* SrCuTeF (P4/nmm, no. 129): PET-MAD-S 1.6+D3(BJ) (machine-learned potential) (remark: doubtful: the cell is unstable against strain in DFT) single-crystal elastic constant C11 114.1 GPa, single-crystal elastic constant C12 30.48 GPa, single-crystal elastic constant C13 45.37 GPa, single-crystal elastic constant C33 66.51 GPa, single-crystal elastic constant C44 -23.59 GPa